DFT results

HSE06-D3(BJ) on r2SCAN+rVV10 geometries gives one H2O molecule on free-standing monolayer h-BN with a ten-atom hole (two fused rings) whose 8 rim atoms each carry one H (TS for traversing the defect, its two faces distinct once relaxed, one named upper by convention) (remark: the molecule can also react with the sheet) a calculated band gap at Γ for a periodic sheet of 94 atoms of 5.45 eV.